Compound & Space group & System & Method & Remark & Result \\
\hline
ZnIn2TiO6 & R3 & -1.5% uniaxial strain along [0001] & vdW-DF-cx & - & volume 11.5 Å³ per atom \\
Mg4GeSe5 & I4/m & - & WC & - & volume 21.3 Å³ per atom \\
CoSrO6Br & P312 & -1% strain applied along the [0001] axis & PBEsol & - & volume 12.3 Å³ per atom \\
CdRh3 & P6_3/mmc & - & r²SCAN & - & ΔEf 0.05 eV/atom \\
Ca2MgSbBi & Cmc2_1 & - & r²SCAN & without LO-TO splitting & maximum zone-center phonon frequency (no LO-TO splitting) 258 cm⁻¹ \\
HfMoS3Te & P3m1 & on the lattice of TiMoS3Te & LDA & - & theoretical band gap Eg 0.00 eV \\
BiCaBa3Te2Br & Immm & - & HSE06 & - & highest Gamma-point phonon wavenumber of the calculated cell 141.9 cm⁻¹ \\
ordered KNa0.75Li0.25S0.5Se0.5 & Fmm2 & - & PET-OMAD-S (machine-learned potential) & - & volume 25.9 Å³ per atom \\